{"formula": "HfZr5N6", "sg": "P-6m2", "case": "+2% biaxial strain in the (10-10) plane", "xc": "PBEsol", "density of states N(E) averaged over approximately EF ± 0.4 eV [states/eV per atom]": 0.293, "energy relative to the unstrained structure [meV per atom]": 16.05, "average in-plane stress (tensile positive) [GPa]": 10.77}
{"formula": "Ti2W2AlC3", "sg": "P3m1", "case": "+1% uniaxial strain along [0001]", "xc": "revPBE", "density of states N(E) averaged over approximately EF ± 0.4 eV [states/eV per atom]": 0.294}
{"formula": "Sn4CuAg11", "sg": "Fmm2", "case": "(010)-plane biaxial strain: +3%", "xc": "PBE+D3(BJ)", "density of states N(E) averaged over approximately EF ± 0.4 eV [states/eV per atom]": 0.267}
{"formula": "Nb2Ta8C5", "sg": "C2/m", "case": "under uniaxial strain of +3% in the [100] direction", "xc": "revPBE", "density of states N(E) averaged over approximately EF ± 0.4 eV [states/eV per atom]": 0.331}
{"formula": "PtCoFe2", "sg": "Pmm2", "xc": "PBE+rVV10L", "density of states N(E) averaged over approximately EF ± 0.4 eV [states/eV per atom]": 0.727, "spin polarization near the Fermi level [%]": -51.56, "maximum spin magnetic moment on a single atom [Bohr magnetons]": 2.869}
{"formula": "Sn2PtFe9", "sg": "Cmmm", "case": "under uniaxial strain of +3.6% in the [100] direction", "xc": "PBEsol", "density of states N(E) averaged over approximately EF ± 0.4 eV [states/eV per atom]": 0.880, "spin polarization near the Fermi level [%]": -37.38, "maximum spin magnetic moment on a single atom [Bohr magnetons]": 2.397, "energy relative to the unstrained structure [meV per atom]": 5.751, "uniaxial normal stress (compression negative) [GPa]": 3.717}
{"formula": "MoW3Ta2N6", "sg": "P3m1", "case": "(11-20)-plane biaxial strain: +3%", "xc": "PBE", "density of states N(E) averaged over approximately EF ± 0.4 eV [states/eV per atom]": 0.621, "energy relative to the unstrained structure [meV per atom]": 26.81, "average in-plane stress (tensile positive) [GPa]": 12.31}
{"formula": "S2MoO9", "sg": "Cmmm", "xc": "MS2", "density of states N(E) averaged over approximately EF ± 0.4 eV [states/eV per atom]": 0.196}
{"formula": "Co4Li3O4F3", "sg": "I4/mmm", "case": "(001)-plane biaxial strain: +2%", "xc": "LDA", "density of states N(E) averaged over approximately EF ± 0.4 eV [states/eV per atom]": 0.801, "spin polarization near the Fermi level [%]": -78.00, "maximum spin magnetic moment on a single atom [Bohr magnetons]": 2.572}
{"formula": "TiNbSi4", "sg": "C2/m", "case": "(001)-plane biaxial strain: +0.75%", "xc": "r2SCAN", "density of states N(E) averaged over approximately EF ± 0.4 eV [states/eV per atom]": 0.381, "energy relative to the unstrained structure [meV per atom]": 1.187, "average in-plane stress (tensile positive) [GPa]": 1.845}
{"formula": "Pd2CoRuSi8", "sg": "P4mm", "case": "(001)-plane biaxial strain: -3%", "xc": "PBEsol", "density of states N(E) averaged over approximately EF ± 0.4 eV [states/eV per atom]": 0.304, "energy relative to the unstrained structure [meV per atom]": 9.306, "average in-plane stress (tensile positive) [GPa]": -3.414}
{"formula": "Nb4SSe7", "sg": "P3m1", "case": "-3% biaxial (0001) strain at constant perpendicular cell length", "xc": "GFN1-xTB (tight binding)", "density of states N(E) averaged over approximately EF ± 0.4 eV [states/eV per atom]": 1.035, "energy relative to the unstrained structure [meV per atom]": 12.39, "average in-plane stress (tensile positive) [GPa]": -4.489}